Computed values

a 3-atom gold nucleus on clean θ-TaN(0001) (Ta-terminated) (before reaction with the surface) was studied in DFT-PBEsol (remark: the same calculation in r2SCAN+rVV10 missed its lab check), where its energy of the heaped or upright form less the flat-lying form equals 1.63 eV.
a 4-atom copper cluster adsorbed on the hydrogen-passivated Si0.5Ge0.5(100)-(2×1) surface (one H on every dimer atom) (before reaction with the surface) was studied in DFT-PBEsol (remark: the same calculation in r2SCAN+rVV10 missed its lab check; an atom lies within the surface; rests on an intact structure that is metastable against reacting with the surface; the flat form isn't level), where its energy of the heaped or upright form less the flat-lying form equals 0.02 eV.
Mn5 cluster adsorbed on the clean (-111) surface of monoclinic HfO2 (before reaction with the surface) was studied in r2SCAN+rVV10 (remark: this method missed its lab check; its magnetic state differs between methods), where its energy of the heaped or upright form less the flat-lying form equals 0.04 eV.
Within rev-vdW-DF2, a 6-atom rhenium nucleus on the surface of monolayer WSe2 (before reaction with the surface) (remark: the same calculation in r2SCAN+rVV10 missed its lab check) is found to have an energy of the heaped or upright form less the flat-lying form of -2.92 eV.
Within RPBE, 2-atom Au cluster on the Co(0001) surface (before reaction with the surface) (remark: the same calculation in r2SCAN+rVV10 missed its lab check) is found to have an energy of the heaped or upright form less the flat-lying form of 1.10 eV.
Within rev-vdW-DF2, a 2-atom Mo cluster on monolayer 1T-HfS2 (unreacted with the surface) (remark: the same calculation in r2SCAN+rVV10 missed its lab check; rests on an intact structure that is metastable against reacting with the surface) is found to have an energy of the heaped or upright form less the flat-lying form of 0.72 eV.
a 4-atom Ni cluster on bare β-Mo2N(001) (unreacted with the surface) was studied in RPBE (remark: the same calculation in r2SCAN+rVV10 missed its lab check), where its energy of the heaped or upright form less the flat-lying form equals 1.15 eV.
Within RPBE, 4-atom Ag cluster on the Cu(100) surface (before reaction with the surface) (remark: the same calculation in r2SCAN+rVV10 missed its lab check) is found to have an energy of the heaped or upright form less the flat-lying form of 0.61 eV.
a supported Au_2 cluster on bare GaN(10-10) (before reaction with the surface) was studied in rev-vdW-DF2 (remark: the same calculation in r2SCAN+rVV10 missed its lab check), where its energy of the heaped or upright form less the flat-lying form equals 0.71 eV.
Within rev-vdW-DF2, Rh_6 cluster on graphene (before reaction with the surface) (remark: the same calculation in r2SCAN+rVV10 missed its lab check) is found to have an energy of the heaped or upright form less the flat-lying form of -0.90 eV.
a 3-atom Mn cluster on TiN(111), with a full layer of NH in the places of the next N (unreacted with the surface) was studied in RPBE (remark: the same calculation in r2SCAN+rVV10 missed its lab check; rests on an intact structure that is metastable against reacting with the surface; its magnetic state differs between methods; an idealized termination), where its energy of the heaped or upright form less the flat-lying form equals -0.03 eV.
Within DFT-PBEsol, 4-atom Ag nucleus on a substrate-free MoS2 monolayer with one S vacancy for every 16 top S sites (before reaction with the surface) (remark: the same calculation in r2SCAN+rVV10 missed its lab check; the flat form isn't level) is found to have an energy of the heaped or upright form less the flat-lying form of -0.37 eV.
5-atom In cluster on the Al(111) surface (before reaction with the surface) was studied in RPBE (remark: the same calculation in r2SCAN+rVV10 missed its lab check), where its energy of the heaped or upright form less the flat-lying form equals 0.36 eV.
2-atom Ir cluster on the Pt(111) surface (before reaction with the surface) was studied in DFT-PBEsol (remark: the same calculation in r2SCAN+rVV10 missed its lab check), where its energy of the heaped or upright form less the flat-lying form equals 2.12 eV.
Within HSE06+D3(BJ)//r2SCAN+rVV10, a 4-atom Mn cluster on monolayer WS2 (unreacted with the surface) (remark: the same calculation in r2SCAN+rVV10 missed its lab check) is found to have an energy of the heaped or upright form less the flat-lying form of -0.02 eV.
Within r2SCAN+rVV10, a 6-atom iridium nucleus on the surface of monolayer MoTe2 (before reaction with the surface) (remark: this method missed its lab check; rests on an intact structure that is metastable against reacting with the surface; the flat form isn't level) is found to have an energy of the heaped or upright form less the flat-lying form of -1.14 eV.
Within r2SCAN+rVV10, a 4-atom Al cluster on Ag(111) (unreacted with the surface) (remark: this method missed its lab check) is found to have an energy of the heaped or upright form less the flat-lying form of 0.61 eV.
a supported Au_3 cluster on bare MgO(100) (before reaction with the surface) was studied in rev-vdW-DF2 (remark: the same calculation in r2SCAN+rVV10 missed its lab check; the flat form isn't level), where its energy of the heaped or upright form less the flat-lying form equals -0.22 eV.
Within rev-vdW-DF2, Rh_3 adsorbed on pristine β-Si3N4(0001) (before reaction with the surface) (remark: the same calculation in r2SCAN+rVV10 missed its lab check; an atom lies within the surface; the surface is metastable, as it has a lower form) is found to have an energy of the heaped or upright form less the flat-lying form of 1.69 eV.
Sn6 cluster adsorbed on clean alpha-Al2O3(0001) (before reaction with the surface) was studied in HSE06+D3(BJ)//r2SCAN+rVV10 (remark: the same calculation in r2SCAN+rVV10 missed its lab check; the program warned about an electronic state; the flat form isn't level), where its energy of the heaped or upright form less the flat-lying form equals -0.31 eV.
a 3-atom rhodium nucleus on the surface of monolayer MoSe2 (before reaction with the surface) was studied in r2SCAN+rVV10 (remark: this method missed its lab check; rests on an intact structure that is metastable against reacting with the surface), where its energy of the heaped or upright form less the flat-lying form equals 0.22 eV.
a 6-atom Ir nanocluster on the CH3-capped Si(111) surface, one CH3 per top Si atom (before reaction with the surface) was studied in HSE06+D3(BJ)//r2SCAN+rVV10 (remark: the same calculation in r2SCAN+rVV10 missed its lab check; may include a change of the surface itself; a larger cell may hold a lower, longer shape; rests on an intact structure that is metastable against reacting with the surface; the flat form isn't level), where its energy of the heaped or upright form less the flat-lying form equals -1.09 eV.
Within DFT-PBEsol, 3-atom Pt cluster on the Ir(111) surface (before reaction with the surface) (remark: the same calculation in r2SCAN+rVV10 missed its lab check) is found to have an energy of the heaped or upright form less the flat-lying form of 1.61 eV.
a supported Cu_3 cluster on bare GaAs(110) (before reaction with the surface) was studied in DFT-PBEsol (remark: the same calculation in r2SCAN+rVV10 missed its lab check; an atom lies within the surface), where its energy of the heaped or upright form less the flat-lying form equals -0.04 eV.
Within r2SCAN+rVV10, a 5-atom Pt cluster on bare WC(0001), ending in W (unreacted with the surface) (remark: this method missed its lab check; a larger cell may hold a lower, longer shape) is found to have an energy of the heaped or upright form less the flat-lying form of 1.82 eV.
3-atom Mg cluster on the W(110) surface (before reaction with the surface) was studied in DFT-PBEsol (remark: the same calculation in r2SCAN+rVV10 missed its lab check; a much lower form may have been missed; the program warned about an electronic state), where its energy of the heaped or upright form less the flat-lying form equals 3.79 eV.
a 3-atom Ag cluster on bare wurtzite ZnO(10-10) (unreacted with the surface) was studied in r2SCAN+rVV10 (remark: this method missed its lab check), where its energy of the heaped or upright form less the flat-lying form equals 0.42 eV.
Within HSE06+D3(BJ)//r2SCAN+rVV10, a 2-atom cluster of tin on an α-cristobalite SiO2(101) slab terminated with 4.9 single silanols nm⁻² (before reaction with the surface) (remark: the same calculation in r2SCAN+rVV10 missed its lab check) is found to have an energy of the heaped or upright form less the flat-lying form of 0.17 eV.
6-atom Au cluster on the Mo(110) surface (before reaction with the surface) was studied in r2SCAN+rVV10 (remark: this method missed its lab check), where its energy of the heaped or upright form less the flat-lying form equals 0.94 eV.
Within HSE06+D3(BJ)//r2SCAN+rVV10, Ru_6 adsorbed on a 2D h-BN monolayer (before reaction with the surface) (remark: the same calculation in r2SCAN+rVV10 missed its lab check; the program warned about an electronic state) is found to have an energy of the heaped or upright form less the flat-lying form of -3.28 eV.
Within DFT-PBEsol, a 4-atom Mo cluster on bare C54-TiSi2(001) (unreacted with the surface) (remark: the same calculation in r2SCAN+rVV10 missed its lab check; rests on an intact structure that is metastable against reacting with the surface; the thin slab distorts; the surface is metastable, as it has a lower form) is found to have an energy of the heaped or upright form less the flat-lying form of 2.24 eV.
6-atom Ni cluster on the Ru(0001) surface (before reaction with the surface) was studied in RPBE (remark: the same calculation in r2SCAN+rVV10 missed its lab check), where its energy of the heaped or upright form less the flat-lying form equals 1.20 eV.